Calculated properties

rev-vdW-DF2 run on the reaction Al(C2H5)* → Al* + C2H5* on Al-terminated Al3Ti(110) precovered with 10.7 C per nm², 1.4 nm² cell (remark: this method missed its lab check on clean surfaces' barriers; the surface itself rearranges; the layer has a lower arrangement that the search missed; may include a further rebuilding of the surface) finished: E_a from the adsorbed reactant = 0.75 eV
r2SCAN + Landauer transport run on Zn substituting for Ru at the Σ3 (111)[1-10] symmetric tilt grain boundary in CsCl-type RuAl, 1.62 solute atoms per nm² (remark: this method missed its lab check on pure metals' clean boundaries; may not be converged) finished: impurity-induced excess boundary resistance (resistance × area) = 0.45 fΩ m², AR = 1.95 fΩ m², average probability of electron reflection = 73.0 %, Landauer conductance divided by cross-sectional area = 0.3744 ×10¹⁵ S/m²
r2SCAN meta-GGA run on Si₂Ge≡Si• centre near the interface of SiO2 on Si0.5Ge0.5(001) pseudomorphically strained to Si, 0.8 Å into the Si0.5Ge0.5 from interface 2, total charge 0, reaction: Si-H + NH3 → Si-NH2 + H2 (remark: one path at one site in one model; may include a change elsewhere in the stack; not checked against measurements) finished: initial-state energy relative to the isolated neutral passivated site and gas-phase NH3 = 0.70 eV, energy of the activated complex (ref. charge-neutral passivated site alone and free NH3) = 1.75 eV, energy of the final state with respect to the neutral passivated site alone and a free NH3 molecule = 0.66 eV
r2SCAN ΔSCF on r2SCAN+rVV10 geometries run on hydroxylated m-HfO2(-111) with terminal and bridging OH coverages of 2.3 and 2.3 nm⁻², C atom (in C12H15HfO; bonded to 3 C and Hf; one of 2 alike) of the adsorbed product of the step O-Hf(MeCp)2(OMe)* + H2O → O-Hf(MeCp)2(OH)* + MeOH (earlier: Hf(MeCp)2Me(OMe) binds at O-H and loses Me as CH4), coverage 0.76 per nm² (remark: not checked against measurements; the product may have lower forms) finished: core-level C 1s binding-energy shift (relative to C bonded to 3 C and Hf in gaseous Hf(MeCp)2Me(OMe)) = -0.12 eV
PW6B95-D3(BJ)//ωB97X-D3(BJ) run on gas-phase oxidative addition of CH3OH to IrH(CO)3 to form IrH2(CH3O)(CO)3 (remark: the same calculation in ωB97M-V missed its lab check on activation energies) finished: enthalpy barrier at 298 K with respect to the free reactants on the singlet potential energy surface = 137.1 kJ/mol
HISS + one-dimensional multiphonon theory with HSE06 coupling run on monoclinic zirconium oxide, N_i, net spin 1 μB at charge -2 and 0 μB at charge -3 (remark: one charge is never the lowest (negative U); the carrier changes its orbital on the way; the host also self-traps holes; from an extrapolated curve; other routes probably dominate; such values missed their lab check badly, and real capture can be far faster) finished: hole capture cross-section σ_p at 300 K via direct multiphonon emission, defect charge q = -3 before capture = 1.5e-19 cm²
RPBE//rev-vdW-DF2 run on Ti(CH3)Cl3 + SiI3 → Ti(CH3)Cl2 + SiClI3 reaction with all species adsorbed on Si/Ti-terminated Ti5Si3(0001) (remark: the program warned about an electronic state; only an estimate, as no saddle converged) finished: E_act vs. separately adsorbed reactants = 2.01 eV
PBEsol on r2SCAN geometries run on ditantalum carbide (space group No. 164), Ti diffusion via vacancies, on Ta's site, paired with a vacancy of Ta (remark: not checked against measurements) finished: solute–vacancy binding energy (positive = attractive) = 0.16 eV
r2SCAN with semicore states run on amorphous In-Zn oxide (In:Zn = 1:2), Zn atom (bonded to 4 O at 1.90 to 2.16 Å), defect-free, quenched sample 6 (remark: such values missed their lab check; a learned potential made the glass) finished: ⁶⁷Zn quadrupolar coupling constant C_Q = -31.0 MHz
HSE06 hybrid DFT run on w-aluminium nitride, Sc_Al–N_i center, charge +2, spin 1/2, about Cs symmetry, nucleus: Sc with 6 N at 2.00 to 2.34 Å, part of the defect, 2.33 Å from the atom with the most spin finished: local spin population from Voronoi analysis = 0.019 electrons, s-projected spin magnetization within the atom's PAW sphere = -0.001 electrons, net p-electron spin within the atom's projector augmented-wave sphere = -0.001 electrons, d-projected spin magnetization within the atom's PAW sphere = 0.015 electrons
LAK on r2SCAN geometries run on amorphous multicomponent oxide with In, Ga and Zn cations in a mole ratio of 5:1:3, O atom (bonded to 2 In and 1 Zn; 3.90 Å from the defect) at an O vacancy (charge 0; the missing O was bonded to 1 In, 1 Ga and 1 Zn; nearest metals Ga at 1.4 Å, Zn at 1.6 Å, In at 2.1 Å, Zn at 3.3 Å and Zn at 3.4 Å) (remark: such values missed their lab check; a learned potential made the glass) finished: ¹⁷O C_Q = 3.78 MHz
LAK on r2SCAN geometries run on amorphous In-Ga oxide (In:Ga = 1:1), O atom (bonded to 2 In and 2 Ga; 2.72 Å from the defect) at an O vacancy (charge +2; the missing O was bonded to 3 In; nearest metals In at 2.7 Å, In at 2.7 Å, Ga at 2.8 Å, In at 2.9 Å and In at 3.2 Å) (remark: such values missed their lab check; a learned potential made the glass) finished: ¹⁷O C_Q = 3.19 MHz